At the PET-OMat-S (machine-learned potential) level, the (100) surface of WPt5 in Cmmm (5.8 Å film) shows a surface energy of 2.16 J m-2.